Simulation summary

According to HISS+SOC, the (010) surface of InGa4NAs4 in Cm (3.9 Å film) has an electron affinity χ of 3.2 eV.
According to DFT-PBEsol, B$_5$PAs$_3$Sb in R3m has an atomic volume of 14 A^3/atom.